With r2SCAN, we obtain for Th₃B₂C₃ [P2/m, monoclinic] a minimum first-shell distance around Th of 2.513 Å and a largest Th–ligand distance in the first coordination shell of 3.066 Å.
Calculations on W3MoS2Se6 [P3m1] (-0.8% biaxial strain in the (0001) plane) with HSE06@PBE yield a computed band gap E_g of 1.00 eV.